First-principles data

Y₂SSeH₂ (P-3m1, no. 164); HSE06; cell volume per atom 15.8 Å³ per atom
Ta4CdRh11 (Ama2), far pair; TM (remark: doubtful: it includes the strain energy of another functional's geometry); E_int of the pair (< 0 for attraction) 0.056 eV
Cu₂HgGeSe₂Te₂ (C2, no. 5), gold dopant on a mercury site, 1 of 4 replaced; SOGGA; mean density of states in a window of roughly ±0.4 eV centred on E_F 0.278 states/eV per atom
Ag2Cu3Al2 (R3m), neutral Cu vacancy (next to 6 Al and 6 Cu), 28-atom cell, from the pure elements; r2SCAN+D3(BJ)-ATM; defect formation enthalpy ΔH_f 0.95 eV
intermetallic HfIrCu₄ (F-43m, no. 216), gold dopant on an iridium site, 1 of 4 replaced; SOGGA; mean density of states in a window of roughly ±0.4 eV centred on E_F 0.531 states/eV per atom
Ti₂Sn₃S₆Se₄ (C2/m, no. 12), atomically thin sheet, 2-layer; HSE03; mean density of states in a window of roughly ±0.2 eV centred on E_F 0.154 states/eV per atom
BaAg2AlSe4 (I222), (010) surface, 10.7 Å film; PBEsol; surface energy 0.38 J/m2
palladium gold arsenide Pd₅AuAs (P4/mmm, no. 123), neutral vacancy on the palladium sublattice (11-fold site), 28-atom cell, chemical potentials of the pure elements; r2SCAN+SOC (remark: doubtful: it includes the strain energy of another functional's geometry); defect formation enthalpy ΔH_f 1.11 eV
palladium telluride Pd₅Te₂ (C2/m, no. 12); PET-OMat-S (machine-learned potential); cell volume per atom 17.9 Å³ per atom
intermetallic Ti₂NbZn (P4/mmm, no. 123), neutral vacancy on the titanium sublattice, cell size N_atoms = 32; r2SCAN+D3(BJ); mean density of states in a window of roughly ±0.4 eV centred on E_F 0.988 states/eV per atom
Sc5Se4 (I4/m); r²SCAN; lattice parameter a 10.53 Å; lattice parameter c 3.764 Å
D019 WCo3 (P63/mmc); HISS; mean density of states in a window of roughly ±0.4 eV centred on E_F 0.463 states/eV per atom; electron spin polarization in an energy window around E_F 6.21 %; highest spin moment of any atom 1.552 μB
magnesium zinc sulfide Mg₂Zn₃S₅ (I-4m2, no. 119); LDA; calculated max. energy gap near E_F 2.156 eV; calculated electronic gap between occupied and empty levels 2.156 eV
intermetallic Mg₃Rh₂PdIn₃ (P-62m, no. 189), cobalt dopant on a rhodium site, 1 of 6 replaced; r2SCAN+rVV10; mean density of states in a window of roughly ±0.4 eV centred on E_F 0.432 states/eV per atom; electron spin polarization in an energy window around E_F -3.75 %; total spin moment per cell 1.109 μB; highest spin moment of any atom 1.415 μB
hafnium zirconium cobalt antimonide Hf₃Zr₃CoSb₂ (P-62m, no. 189), neutral vacancy on the antimony sublattice, cell size N_atoms = 27; PBEsol+DMFT; largest local d moment surviving at long times in the paramagnet 0.121 μB; maximum instantaneous local moment of a d shell 1.446 μB
hafnium titanium oxide HfTi₃O₈ (Immm, no. 71), fluorine dopant on an oxygen site (site 2 of 3), 1 of 32 replaced; PBEsol (remark: doubtful: the moment doesn't fit the electron count, so bands are partly filled on this k-mesh); total spin moment per cell 0.796 μB; highest spin moment of any atom 0.080 μB
intermetallic LaIrZn (P-6m2, no. 187), (11-20)-oriented surface, d_slab = 4.3 Å; PBEsol (remark: doubtful); mean density of states in a window of roughly ±0.2 eV centred on E_F 0.366 states/eV per atom
arsenopyrite-type IrN₂, oxygen dopant on a nitrogen site (site 2 of 2), 1 of 24 replaced; MACE-MPA-0 (machine-learned potential) (remark: doubtful); substitution energy -0.04 eV
intermetallic NbCo₂ (Fd-3m, no. 227), iron dopant on a niobium site, 1 of 8 replaced; PET-OMat-S (machine-learned potential); substitution energy 0.66 eV
SrPb₂O₂Cl₂ (C2/m, no. 12), neutral vacancy on the strontium sublattice, cell size N_atoms = 28; rVV10; total spin moment per cell 2 μB; highest spin moment of any atom 0.258 μB
TaMoS₂Se₂ (Pmc2₁, no. 26); rVV10; E_form -0.85 eV atom⁻¹
Hf₂Se₃Te (P2/m, no. 10), neutral vacancy on the selenium sublattice (site 3 of 3), cell size N_atoms = 24; HSE06+D3(BJ) (remark: doubtful: the moment doesn't fit the electron count, so bands are partly filled on this k-mesh); calculated electronic gap between occupied and empty levels 0.000 eV; total spin moment per cell 1.25 μB; highest spin moment of any atom 0.146 μB
Cs₂GeF₂Br₂Cl₂ (Fmmm, no. 69); DD-RSH-CAM; calculated E_gap 6.25 eV
indium gallium telluride In₃Ga₂Te₅ (C2/m, no. 12); LDA; mean density of states in a window of roughly ±0.4 eV centred on E_F 0.433 states/eV per atom
Sc₄AlSeS₂ (P2/m, no. 10); r2SCAN+SOC; calculated E_gap 0.00 eV
Sc₆Si₂Te₃Se (P-1, no. 2), neutral selenium on the tellurium site (site 1 of 2), cell size N_atoms = 36; OFR2; mean density of states in a window of roughly ±0.4 eV centred on E_F 0.382 states/eV per atom
Cu2ZnSiSTe3 (Cm), Ga substituting for Zn, 1 in 4; PBEsol; calculated electronic gap between occupied and empty levels 0.000 eV
Zr2MoGe2 (P4/mbm), (100) surface, 10.2 Å film; optPBE-vdW; work function Φ 4.13 eV
cesium gold fluoride CsAu₂F₇ (C2/c, no. 15), (001)-oriented surface, d_slab = 9.4 Å; HISS+SOC; ionisation energy 9.80 eV
intermetallic Sc₄RhPd₂Ag (R-3m, no. 166), (10-10)-oriented surface, d_slab = 4.0 Å; HSE06; calculated E_gap 0.00 eV
intermetallic NbWMo₄ (Cmm2, no. 35), (100)-oriented surface, d_slab = 6.3 Å; r²SCAN; nearest-neighbor distance averaged over all atoms 2.521 Å; film thickness (nucleus to nucleus) 4.822 Å; minimum nearest-neighbour distance 2.460 Å
2H beta-GaSe, titanium dopant on a gallium site, 1 of 16 replaced; r2SCAN+D3(BJ); substitution energy 0.58 eV